triclinic Li2Cd3(SeO3)4 (space group P-1, triclinic) / r²SCAN / mean Bader charge (Li): 0.91 e / mean Bader charge (Cd): 1.39 e / mean Bader charge (Se): 2.05 e / mean Bader charge (O): -1.18 e
tetragonal NpCr2Si2C (space group P4/mmm, tetragonal) / r²SCAN / mean Bader charge (Np): 1.47 e / mean Bader charge (Cr): 0.80 e / mean Bader charge (Si): -0.79 e / mean Bader charge (C): -1.48 e
tetragonal Nb3VW4 (space group P4/mmm, tetragonal) / r²SCAN / mean Bader charge (Nb): 0.66 e / mean Bader charge (V): 0.76 e / mean Bader charge (W): -0.69 e
hexagonal YTi5 (space group P-62m, hexagonal) / r²SCAN / mean Bader charge (Y): 1.10 e / mean Bader charge (Ti): -0.22 e